NbTiN₂ in P4/mmm by DFT-r2SCAN (remark: doubtful: it includes the strain energy of another functional's geometry) → energy relative to the P6̄m2 phase -31.24 meV/atom
β-GaS in P6₃/mmc, initially P63/mmc by r2SCAN+D3(BJ) → energy relative to the P6̄m2 phase -0.14 meV/atom
GaTe in P6₃/mmc by rev-vdW-DF2 → energy relative to the P6̄m2 phase 186.8 meV/atom